the reaction Si3H8* → SiH3SiH2SiH2* + H* on Co/Si-terminated CoSi(100) precovered with 4.3 PF3 per nm², 1.17 nm² cell | optB88-vdW//rev-vdW-DF2 (remark: the same calculation in rev-vdW-DF2 missed its lab check on clean surfaces' barriers; the clean surface's value is doubtful) | transition-state destabilisation relative to the clean surface, both energies referenced to the gas (positive = less stable): 1.86 eV
the reaction CH3OH* → CH2OH* + H* on Rh(111) precovered with 1.9 acac per nm², 1.57 nm² cell, acac: acetylacetonate | r²SCAN+rVV10//rev-vdW-DF2 (remark: the same calculation in rev-vdW-DF2 missed its lab check on clean surfaces' barriers; the barrier may be too high, as the path starts above the reactants' lowest state; the slab's lower magnetic state isn't used; the clean surface's cell may differ in width) | transition-state destabilisation relative to the clean surface, both energies referenced to the gas (positive = less stable): -0.12 eV